Computed values

clean (111) surface of bixbyite Y<sub>2</sub>O<sub>3</sub>, ligand transfer O* + NbCl5 → O-NbCl4* + Cl*, which hands Cl to a top Y atom (originally bonded to 5 O), A = 1.94 nm² per surface cell
functional: r2SCAN+rVV10
remark: the ligand ends on another atom
product Cl-Y separation across the intended bond: 4.46 Å
length of the Nb–O bond formed in the reaction, in the product geometry: 1.77 Å